First-principles data

methylated a-SiO2 representing SiOCH, with surface densities of 2.8 nm⁻² for Si-CH3 and 1.4 nm⁻² for OH, reaction FC6H4NH2 → C6H5FN* + H* (by N-H scission, opening one of the surface's Si-O bonds), 1.45 nm² periodic slab model / optB88-vdW//r²SCAN+rVV10 (remark: r2SCAN+rVV10 missed its lab check on barriers; one patch of a glass that a learned potential made; the slab may have a lower form) / activation barrier (from the adsorbed state): 1.59 eV / transition-state energy (relative to the separated reactants): 0.45 eV
bixbyite indium oxide, Ti at an interstitial site (Ti_i) / DFT-HSE06 (remark: a lower state may be missing; less sure for a partly filled d or f shell; the host's gap may be too narrow; this method missed its lab check) / transition level above valence band (+4/+3): 2.06 eV / transition level below conduction band (+4/+3): 0.55 eV
Cl-covered Si(100)-p(2×1) with all dimers doubly occupied (one Cl per dimer Si), surface Si atom (bonded to Cl and 2 Si, and to O of the adsorbate; 1.9 Å below the adsorbate-free surface's top heavy atom) beside reacted benzaldehyde (inserted into a surface Si-Si bond), at a coverage of 0.85/nm² / r²SCAN+rVV10 (remark: other products may be lower) / bond length Si-Cl: 2.04 Å / shortest bond length Si-Si: 2.34 Å / longest bond length Si-Si: 2.36 Å / bond length Si-O (to the adsorbate): 1.64 Å
cubic gallium arsenide, substitutional Ge impurity at the Ga site (Ge_Ga) / r²SCAN with HSE06 band edges + a hydrogenic model with r²SCAN's band mass (remark: spin-orbit coupling matters here, and is left out; this method missed its lab check) / transition level above valence band (+1/0): 1.35 eV / transition level below conduction band (+1/0): 0.01 eV [measured: GaAs (F-43m): defect level below the conduction band 6 meV (for Ge, donor), defect level below the conduction band 5.88 meV (for Ge, donor, Ga site)]
O at the Σ17 (410)[001] symmetric tilt grain boundary in fcc Cu, interstitial solute, 3.79×10¹⁴ atoms/cm² / PBEsol + Landauer transport (remark: the same calculation in r2SCAN missed its lab check on pure metals' clean boundaries; may not be converged) / specific resistance added to the clean boundary's: 0.515 fΩ m² / specific resistance: 0.643 fΩ m² / mean electron reflection probability: 42.3 % / Landauer conductance per area: 0.6579 ×10¹⁵ S/m²
AlMe3 adsorbed on hydroxylated anatase TiO2(001), with 4.7 terminal OH per nm², not dissociated, surface concentration 0.78E14 cm-2 / RPBE-D3//r²SCAN+rVV10 (remark: not checked against measurements; the real surface's reconstruction is left out; at best metastable, as a reacted form is lower in r2SCAN+rVV10) / adsorption energy (against half a free Al2Me6 molecule): -0.76 eV
gaseous Zr(MeCp)(OMe)⁻, doublet, anion of: methoxo(methylcyclopentadienyl)zirconium / PBE0-D3(BJ)//ωB97X-D3(BJ) (remark: a ground state's spin is unsure) / electronic energy of the quartet relative to the doublet: -0.03 eV
cyclo[CH(SiCl2)CHCHCHCH](ads) → cyclo[CH(SiCl)CHCHCHCH](ads) + Cl(ads) on the Ni-terminated (100) surface of δ-Ni2Si, indexed with b < a < c / rev-vdW-DF2 (remark: not checked against measurements) / reaction energy (each species adsorbed separately): -0.06 eV
lone cadmium adatom on suspended monolayer graphene with a subnanometre one-ring pore (six C atoms removed) whose 6 edge atoms are each capped by one hydrogen atom / r²SCAN+rVV10 (remark: not checked against measurements) / barrier to pass through the sheet from where it lands: 2.56 eV
rock salt Al0.67Sc0.33N with P on 8.33% of the anion sites, no applied stress, one SQS realization with cell contents Al32Sc16P4N44 / r²SCAN+rVV10 / effective coordination number of N: 5.3 / mean bond length of N: 2.084 Å
a-In-Ga-Zn-O (In:Ga:Zn = 10:1:1) containing an H_i defect, 177-atom model no. 6 / r²SCAN + transition-state theory (remark: a learned potential made the glass; not checked against measurements) / ratio of the proton's diffusivity to the deuteron's (at 100 °C): 1.7 / ratio of the proton's diffusivity to the deuteron's (at 200 °C): 1.5 / ratio of the proton's diffusivity to the deuteron's (at 300 °C): 1.4 / ratio of the proton's diffusivity to the deuteron's (at 400 °C): 1.4
CH3CC(a) → CH2CC(a) + H(a) on Al3Sc(111)-Al/Sc / RPBE//rev-vdW-DF2 / activation barrier from the adsorbed reactant: 0.90 eV
the reaction MoF5* + Si* → MoF4* + SiF* on Si-terminated tetragonal MoSi2(112) / r²SCAN+rVV10//rev-vdW-DF2 (remark: the same calculation in rev-vdW-DF2 missed its lab check; further bonds break past the saddle) / activation barrier from the separately adsorbed reactants: 0.97 eV
the reaction Al(N(CH3)2)2Br* → Al(N(CH3)2)2* + Br* on Al-terminated γ-TiAl(110) / rev-vdW-DF2 (remark: this method missed its lab check) / activation barrier from the adsorbed reactant: 0.31 eV / energy of the transition state relative to the gas-phase reactant: -2.56 eV
amorphous InGaZnO4 of low density (5.53 g/cm³), O atom (bonded to 1 In, 1 Ga and 2 Zn; 2.92 Å from the defect) at interstitial H (charge -1; as H on metal; nearest metals Zn at 1.6 Å, Zn at 2.0 Å, Zn at 2.6 Å, Ga at 3.1 Å and Ga at 3.2 Å) / DFT-r2SCAN (remark: such values missed their lab check; a learned potential made the glass; usually not the lowest form at this charge) / quadrupole coupling C_Q of ¹⁷O: 3.82 MHz / field-gradient asymmetry η: 0.75
the product complex of the gas-phase protolysis Ni(CH2CHCH2)Cp + HCOOH → Ni(HCOO)Cp + CH3CHCH2, singlet / r²SCAN-D4//ωB97X-D3(BJ) (remark: not checked against measurements) / enthalpy at 298 K relative to the separated reactants: -64.0 kJ/mol
Ru4LaSb12 (Im-3, #204), at the r2SCAN equilibrium geometry / r²SCAN + spin-orbit coupling + Boltzmann transport with a constant mean free path (remark: the same calculation in r2SCAN missed its lab check) / apparent carrier density from the size of the mean Hall coefficient at 295 K: 0.448 ×10²² cm⁻³ / Hall mobility at 295 K per nm of mean free path: 3.59 cm²/(V s)
Rh2LaP2 (P4/nmm, #129), at the r2SCAN equilibrium geometry / r²SCAN + Boltzmann transport with a constant mean free path (remark: this method missed its lab check; so anisotropic that a polycrystal's value can lie far from the mean) / ordinary weak-field Hall coefficient at 295 K (negative if electron-like) (field along a): 5.22 ×10⁻¹⁰ m³/C / ordinary weak-field Hall coefficient at 295 K (negative if electron-like) (field along c): 3.58 ×10⁻¹⁰ m³/C / ordinary weak-field Hall coefficient at 295 K (negative if electron-like) (averaged over directions): 4.67 ×10⁻¹⁰ m³/C
baddeleyite-type hafnium oxide, N–vacancy defect pair (N_O–Vac_O), charge +3, on the O site with 3 Hf at 2.04 to 2.14 Å, atom: O with 1 N at 1.53 Å and 2 Hf at 2.06 to 2.17 Å, 1.5 Å from the defect / HSE06 ΔSCF on r²SCAN geometries (remark: such values missed their lab check) / core-level O 1s binding-energy shift (relative to the same site in the perfect crystal): 2.13 eV / core-level O 1s binding-energy shift (relative to the mean over O's sites in the perfect crystal): 1.87 eV
CH2C(CH2)NCH adsorbate on CoSi2(111), Si-terminated / r²SCAN+rVV10//rev-vdW-DF2 (remark: the same calculation in rev-vdW-DF2 missed its lab check) / formation energy (against CH4(g), NH3(g) and H2(g)): 5.04 eV
clean C54-TiSi2(001), F atom (bonded to Ti of the surface; one of 2 alike) of reacted NF3 (split into N (on Si and Ti), F (on Si) and 2 × F (on Ti)), at a coverage of 0.64/nm² / r²SCAN ΔSCF on r²SCAN+rVV10 geometries (remark: its lab check passed, but had no case like this; the thin slab distorts; the surface is metastable, as it has a lower form; other products may be lower) / core-level F 1s binding energy (from the Fermi level, calibrated to one measured line): 683.69 eV
TiN(100) (clean surface), C atom (bonded to 3 H and C) of intact adsorbed EtI, at a coverage of 0.86/nm² / r²SCAN+rVV10 / shortest bond length C-H: 1.09 Å / longest bond length C-H: 1.10 Å / bond length C-C: 1.51 Å / height above the adsorbate-free surface's top heavy atom: 3.3 Å
In-Zn-O in the amorphous phase (In:Zn at. ratio 5:1), O atom (neighbours Zn at 2.03 Å (which has 4 O), In at 2.15 Å (5 O), In at 2.28 Å (5 O), In at 2.32 Å (5 O); 2.6 Å from the defect) at an O vacancy (charge +2; the missing O was bonded to 4 In and 1 Zn; nearest metals Zn at 2.2 Å, In at 2.5 Å, In at 2.6 Å, In at 2.7 Å and In at 2.8 Å) / HSE06 on r²SCAN geometries (remark: such values missed their lab check; a learned potential made the glass) / quadrupole coupling C_Q of ¹⁷O: 1.22 MHz / field-gradient asymmetry η: 0.64
amorphous Si3N4, surface groups: 4.3 NH2/nm² + 4.3 NH/nm², reaction [C2H4S2]H* + HfCl4 → [C2H4S2]HfCl3* + HCl at a full inhibitor layer of 1,2-ethanedithiol (bound by ethanedithiol + NH2* → C2H5S2* + NH3; 3.4 per nm²), less one molecule per cell,, 1.16 nm² periodic slab model / r²SCAN+rVV10 (remark: one patch of a glass that a learned potential made; the reference layer relaxed to a lower form; the slab has a lower form) / Bader charge of the reacting S atom at the transition state: -0.58 e / Bader charge of the reacting H atom at the transition state: 0.34 e / Bader charge of the reacting Hf atom at the transition state: 2.35 e / Bader charge of the reacting Cl atom at the transition state: -0.46 e